TASK predicts that an O vacancy with 2 N in place of 2 O beside it near the interface of amorphous Al2O3 on amorphous SiO2 (1.2 Å into the amorphous Al2O3 from interface 1) (remark: one site in one model; one charge is only metastable; the glass itself may hold the carrier; includes a wider rearrangement of the stack; the same calculation in HSE06 missed its lab check) has a transition level above valence band of amorphous Al2O3 (+2/+1) of -0.63 eV.